First-principles data

formula & case & functional & remark & reaction energy (from the separated reactants to the adsorbed products) [eV] \\
\hline
amorphous HfO₂ film surface with an areal OH density of 6.7/nm² & reaction [C5H13O2Si]* + MoCl5 → Cl* + [C5H13O2Si]MoCl4* at a full inhibitor layer of trimethoxy(propyl)silane (bound by Si(nPr)(OMe)3 + H* → SiC5H13O2* + CH4O; 2.5 per nm²), supercell area of 1.19 nm² & optB88-vdW//r2SCAN+rVV10 & not checked against measurements; its electronic state is in doubt; one patch of a glass that a learned potential made & 0.39 \\